Computed values

DFT (PBEsol) run on AgNi2AsO6 [R3, No. 146] finished: largest spin moment on one atom = 1.394 μB
HSE06 hybrid DFT run on monoclinic ZrO2, Ga_Zr, 1 in every 8 substituted finished: largest spin moment on one atom = 0.576 μB
DFT (PBEsol) run on BaVO3Cl [Pnma], S substituting for Cl, 1 in 8 (remark: doubtful: two programs disagree under PBEsol) finished: largest spin moment on one atom = 0.701 μB
r2SCAN+rVV10 run on SrMnF6 [R-3m], (11-20) surface, 7.1 Å film finished: largest spin moment on one atom = 2.539 μB